Q: What does RPBE give for Mg3ZnSn2Si2O12 [R3] (remark: doubtful: it includes the strain energy of another functional's geometry)?
A: The energy of mixing from Zn2SnSiO6 and Mg2SnSiO6 in the R3 structure is -1.400 meV/atom.

Q: What does rigid-ion Morse (force field) give for MgZnSnSiO6 [R3]?
A: The energy of mixing from Zn2SnSiO6 and Mg2SnSiO6 in the R3 structure is -2.994 meV/atom.